{"formula": "tetragonal ordered Ru2Hf0.5Zr0.5Si2", "sg": "P4/mmm", "xc": "r²SCAN", "length of lattice vector a [Å]": 4.077, "unit cell dimension c [Å]": 9.278, "density [g/cm3]": 8.468, "mean NN distance [Å]": 2.486}